Calculations on CaLaAgTe3 (P21/m) with r2SCAN+rVV10 shifted to the HSE06 gap yield a calculated optical absorption onset relative to E_g of 0.87 eV, a photon energy hν at the 10 per micron onset of direct absorption of 2.55 eV, an α at 589 nm (direct transitions only) of 1.2 per μm and an ideal solar cell efficiency for a 0.5 μm thick absorber with direct absorption only of 14.2 %.

With r2SCAN+U shifted to the HSE06 gap, we obtain for MnO₆V₂ (C2/c) a calculated optical absorption onset relative to E_g of 0.07 eV, a photon energy hν at the 10 per micron onset of direct absorption of 2.89 eV, an α at 589 nm (direct transitions only) of 0.00 per μm and an ideal solar cell efficiency for a 0.5 μm thick absorber with direct absorption only of 8.0 %.

Calculations on AgC₂MgO₆ (P1̄) with r2SCAN shifted to the HSE06 gap yield a calculated optical absorption onset relative to E_g of 0.12 eV, a photon energy hν at the 10 per micron onset of direct absorption of 2.35 eV, an α at 589 nm (direct transitions only) of 0.71 per μm and an ideal solar cell efficiency for a 0.5 μm thick absorber with direct absorption only of 19.0 %.

Calculations on CrMn₂Si₆ (C222) with r2SCAN shifted to the HSE06 gap yield a calculated optical absorption onset relative to E_g of 0.01 eV, a photon energy hν at the 10 per micron onset of direct absorption of 0.48 eV, an α at 589 nm (direct transitions only) of 38 per μm and an ideal solar cell efficiency for a 0.5 μm thick absorber with direct absorption only of 5.7 %.

Calculations on K2NaGaSb2 (Ibam) with r2SCAN+rVV10 shifted to the HSE06 gap yield a calculated optical absorption onset relative to E_g of 0.50 eV, a photon energy hν at the 10 per micron onset of direct absorption of 2.02 eV, an α at 589 nm (direct transitions only) of 16 per μm and an ideal solar cell efficiency for a 0.5 μm thick absorber with direct absorption only of 20.1 %.

With r2SCAN+U shifted to the HSE06 gap, we obtain for BiFeO₆Pa (Cmm2) a calculated optical absorption onset relative to E_g of 0.40 eV, a photon energy hν at the 10 per micron onset of direct absorption of 2.90 eV, an α at 589 nm (direct transitions only) of 1.8 per μm and an ideal solar cell efficiency for a 0.5 μm thick absorber with direct absorption only of 18.6 %.

With r2SCAN+rVV10 shifted to the HSE06 gap, we obtain for Ba₄S₂SeTe (P2/m) a calculated optical absorption onset relative to E_g of 0.31 eV, a photon energy hν at the 10 per micron onset of direct absorption of 3.12 eV, an α at 589 nm (direct transitions only) of 0.00 per μm and an ideal solar cell efficiency for a 0.5 μm thick absorber with direct absorption only of 7.4 %.

Calculations on WSeS (P-3m1) with r2SCAN+rVV10 shifted to the HSE06 gap yield a calculated optical absorption onset relative to E_g of 0.78 eV, a photon energy hν at the 10 per micron onset of direct absorption of 2.31 eV, an α at 589 nm (direct transitions only) of 6.6 per μm and an ideal solar cell efficiency for a 0.5 μm thick absorber with direct absorption only of 13.2 %.